First-principles data

Compound & Symmetry & Theory & E_f [eV per atom] \\
\hline
Mg3Ga2O6 & R3m & PBEsol+D3(BJ) & -2.40 \\
Ca4AsS2Cl & I4/mmm & vdW-DF & -2.19 \\
YGeTe & P4/nmm & DFT-PBEsol & -0.98 \\
Ba4ClF7 & Pm & PET-MAD-S 1.6 (machine-learned potential) & -3.98 \\
Zr3Cu3SiGe2 & P-62m & r2SCAN+D3(BJ) & -0.62 \\
HfNbSiN & R3m & DFT-PBEsol & -0.92 \\
BaTaO3 & P4/mmm & DFT-PBEsol & -3.03 \\
Nb6CN2 & P-31m & BLYP & -0.86 \\